First-principles data

compound  functional  remark  segregation energy referenced to the solute's lowest-energy site in bulk Al (negative values favor segregation) [eV]
diffusion of Zr within the plane of the Σ3 (111)/[1-10] symmetric tilt GB of FCC Al  RPBE  the same calculation in r2SCAN missed its lab check  -0.23